DFT results

1. orthorhombic La3Sc2Mg3 [Immm, orthorhombic]: r2SCAN minimum Sc–Mg interatomic distance 3.10 Å, minimum La–Mg interatomic distance 3.38 Å
2. triclinic PuBr2F4 [P-1, triclinic]: r2SCAN+rVV10 minimum Pu–F interatomic distance 2.24 Å, distance between nearest bromine atoms 2.28 Å